1. Cd2HgS2Se in No. 1: BEEF-vdW formation enthalpy -0.39 eV/atom
2. Al3NPAs in No. 156, under 8 GPa pressure: GGA-PBEsol volume per atom 16.3 Å³/atom
3. Ca2MgNSb in No. 123: PET-OMat-S (machine-learned potential) G_Hill 47.51 GPa, E_Hill 112.7 GPa, C11 117.2 GPa, C12 15.09 GPa, C13 40.09 GPa, C33 114.7 GPa
4. CaInP in No. 156: RPA@r²SCAN formation enthalpy -0.73 eV/atom
5. CaCdO2 in No. 166: GGA-PBEsol bulk modulus 129 GPa
6. HfSeTe in No. 156, under biaxial strain of +2% in the (0001) plane: SCAN+rVV10 strain energy per atom 6.096 meV per atom, mean in-plane stress (negative in compression) 1.941 GPa
7. Cs3La3S3Te2Se in No. 8: HISS (remark: doubtful) electron effective mass 0.52 m_e
8. SrTa2O6 in No. 12, +1.2% shear, axes [100] and [010]: r²SCAN static dielectric constant κ 12.2; vs expt.: unstrained SrTa2O6 (phase not stated): static permittivity = 110
9. Pb5Se4Te in No. 160: r²SCAN+rVV10 electron effective mass 0.35 m_e
10. MgYAuAg in F-43m: HSE DOS near E_F (about ±0.2 eV) 0.528 states/eV per atom, average Fermi velocity 7.310 10⁵ m/s
11. VNi5 in No. 216: HSE formation enthalpy 0.17 eV/atom
12. Ta3W2Co in No. 123: HSE bulk modulus 250 GPa
13. NaAgAl2S2Te2 in C2: PET-OMAD-S (machine-learned potential) formation enthalpy -0.69 eV/atom
14. Nb2RuCu in No. 123: PET-OMat-S (machine-learned potential) formation enthalpy -0.05 eV/atom
15. AgIrS2 in No. 164: GGA-PBEsol G_Hill 14.05 GPa, E_Hill 40.56 GPa, C11 188.8 GPa, C12 93.17 GPa, C13 93.13 GPa
16. Ag2ScAlO4 in No. 187, superlattice with 2/2 periodicity: GGA-PBEsol formation enthalpy -2.15 eV/atom
17. Li2MgCdBiSb in No. 25, +1.8% shear, axes [001] and [100]: GGA-PBEsol calculated lowest direct band-gap energy E_dir 0.299 eV
18. AgHSe in No. 39, under biaxial strain of +3% in the (100) plane: rVV10 (remark: without LO-TO splitting) highest-frequency Γ mode without LO–TO splitting 2212 cm⁻¹
19. CdMgS2 in No. 31, uniaxially strained by +2.4% along [001]: r²SCANh calculated E_gap 3.00 eV
20. CaPdAs2O6 in R3: MACE-MPA-0 (machine-learned potential) lowest optical phonon frequency at Γ (imaginary shown as negative) 17.16 cm⁻¹
21. RbAg2YCl6 in R-3: r²SCAN formation enthalpy -1.78 eV/atom
22. InPSSe3 in No. 1: GGA-PBEsol volume per atom 26.4 Å³/atom
23. Li2CaGeSe2S2 in Fmm2: DSH calculated lowest direct band-gap energy E_dir 3.434 eV
24. LaY2Sn in No. 123: DFT-LDA DOS near E_F (about ±0.2 eV) 1.103 states/eV per atom